First-principles data

[r²SCAN+rVV10] am-SiO2 with a surface concentration of 4.1 Si-CH3 moieties per nm², F atom (in ClF, which has no bond to the surface; bonded to Cl) of reacted ClF3 (split into ClF (with no bond to the surface), CH3F (with CH3 from the slab, with no bond to the surface) and F (on Si)), surface coverage 0.69 nm⁻² (remark: one small patch, and a learned potential made the glass; other products may be lower): F–Cl bond length = 1.64 Å, height relative to the topmost heavy atom of the surface before adsorption = 0.8 Å
[r²SCAN+rVV10] NH2/NH-terminated a-Si3N4 (4.3 NH2 nm⁻², 4.3 NH nm⁻²), F atom (bonded to Cl; accepting an H bond from N; one of 3 alike) of intact adsorbed ClF3, surface coverage 0.86 nm⁻² (remark: one small patch, and a learned potential made the glass; the surface is metastable, as it has a lower form; at best metastable, as a reacted form is lower): F–Cl bond length = 1.81 Å, H···A contact length of the accepted hydrogen bond (D = N) = 1.96 Å, height relative to the topmost heavy atom of the surface before adsorption = 1.0 Å
[r²SCAN+rVV10] HfO2(-111) (monoclinic, hydroxylated, 2.3 terminal OH nm⁻² + 2.3 bridging OH nm⁻²), F atom (in ClF, which has no bond to the surface; bonded to Cl; accepting an H bond from O) of reacted ClF3 (split into ClF2 (on Hf) and F (on Hf)), surface coverage 0.76 nm⁻² (remark: other products may be lower): F–Cl bond length = 1.70 Å, H···A contact length of the accepted hydrogen bond (D = O) = 2.10 Å, height relative to the topmost heavy atom of the surface before adsorption = 2.0 Å